| Formula | Symmetry | Case | Functional | Remark | Result |
|---|---|---|---|---|---|
| Rb2TlRhF6 | Fm-3m | - | r²SCAN | - | lowest optical phonon at the zone centre (negative if imaginary) -70.00 cm⁻¹ |
| InGa5Sb6 | P3m1 | -3% (10-10) biaxial strain, out-of-plane dimension fixed | GGA-PBEsol | doubtful: differences from other cells or methods may come from unequal k-meshes, smearings or other settings | lowest optical phonon at the zone centre (negative if imaginary) 19.90 cm⁻¹ |
| Au4Cu3 | I4/mmm | - | SevenNet-l3i5 (machine-learned potential) | - | lowest optical phonon at the zone centre (negative if imaginary) 34.04 cm⁻¹ |
| ScRuGa | P-62m | - | GGA-PBEsol | - | lowest optical phonon at the zone centre (negative if imaginary) 98.77 cm⁻¹ |
| A15 V3Pt | Pm-3n | +2.4% (001) biaxial strain, out-of-plane dimension fixed | CHGNet 0.3.0 (machine-learned potential) | - | lowest optical phonon at the zone centre (negative if imaginary) -32.14 cm⁻¹ |
| CdMg7S5Se3 | P3m1 | - | GGA-PBEsol | - | lowest optical phonon at the zone centre (negative if imaginary) 24.19 cm⁻¹; mean electronic relative permittivity 4.611; long-wavelength refractive index (mean over directions) 2.147; birefringence (extraordinary less ordinary index) -0.005 |
| Rh4Sn3Pb5 | P-43m | ε_[110] = +1.2%, uniaxial | SevenNet-l3i5 (machine-learned potential) | - | lowest optical phonon at the zone centre (negative if imaginary) 29.03 cm⁻¹ |
| NbW2Mo5 | I4/mmm | - | PET-OMAD-S (machine-learned potential) | - | lowest optical phonon at the zone centre (negative if imaginary) 136.2 cm⁻¹ |
| Cs2PtCl2Br2 | Pmm2 | -2% (001) biaxial strain | PET-OMAD-S (machine-learned potential) | - | lowest optical phonon at the zone centre (negative if imaginary) 50.38 cm⁻¹ |
| Ruddlesden-Popper Ba2SnO4 | I4/mmm | -1.6% (001) biaxial strain | r²SCAN | - | lowest optical phonon at the zone centre (negative if imaginary) 94.82 cm⁻¹; mean electronic relative permittivity 3.983; long-wavelength refractive index (mean over directions) 1.996; birefringence (extraordinary less ordinary index) 0.024 |
| Rb3NbSeTe3 | R3m | +2.4% (0001) biaxial strain | GGA-PBEsol | - | lowest optical phonon at the zone centre (negative if imaginary) 31.85 cm⁻¹ |
| Zr2TiSSe5 | Cm | at p = 0.5 GPa | r²SCAN+D3(BJ) | - | lowest optical phonon at the zone centre (negative if imaginary) 56.18 cm⁻¹ |
| CaCoPH | R-3m | - | HSE | - | lowest optical phonon at the zone centre (negative if imaginary) 97.10 cm⁻¹ |
| BaCaBiAsO6 | R3 | cell parameters taken from BaCaBiSbO6 | GGA-PBEsol | - | lowest optical phonon at the zone centre (negative if imaginary) 91.00 cm⁻¹; mean electronic relative permittivity 5.873; long-wavelength refractive index (mean over directions) 2.424; birefringence (extraordinary less ordinary index) -0.123 |
| HgMg4STe4 | R3m | - | GGA-PBEsol | - | lowest optical phonon at the zone centre (negative if imaginary) 19.21 cm⁻¹ |
| KNa2POS3 | Cm | +3% (001) biaxial strain | r²SCAN | - | lowest optical phonon at the zone centre (negative if imaginary) 59.52 cm⁻¹; mean electronic relative permittivity 3.223; long-wavelength refractive index (mean over directions) 1.795 |
| Ga2SSe2 | Imm2 | - | GGA-PBEsol | - | lowest optical phonon at the zone centre (negative if imaginary) 79.06 cm⁻¹; mean electronic relative permittivity 7.482; long-wavelength refractive index (mean over directions) 2.735 |
| K2CoO2F | P-3m1 | - | GGA-PBEsol | - | lowest optical phonon at the zone centre (negative if imaginary) 112.2 cm⁻¹ |
| ZrNbRu | I4mm | on the lattice of TaNbRu | PET-MAD-S 1.6 (machine-learned potential) | - | lowest optical phonon at the zone centre (negative if imaginary) 185.2 cm⁻¹ |
| V3Mo5 | Im-3m | - | PET-OMat-S (machine-learned potential) | - | lowest optical phonon at the zone centre (negative if imaginary) 179.3 cm⁻¹ |
| Na2HgSiS4 | I-42m | ε_[110] = -4.5%, uniaxial | HSE | - | lowest optical phonon at the zone centre (negative if imaginary) 42.09 cm⁻¹ |
| Ir3Cu | Pmmm | - | GGA-PBEsol | - | lowest optical phonon at the zone centre (negative if imaginary) 116.3 cm⁻¹; electron-phonon coupling constant λ 0.345; electrons' mean free path at 300 K 6.537 nm |
| ScZr2Si | I-4m2 | cell parameters taken from ScZr2Al | PET-OMAD-S (machine-learned potential) | - | lowest optical phonon at the zone centre (negative if imaginary) 127.4 cm⁻¹ |
| Cu2SnS3 | Imm2 | +2% (001) biaxial strain | MACE-MPA-0 (machine-learned potential) | - | lowest optical phonon at the zone centre (negative if imaginary) 69.10 cm⁻¹ |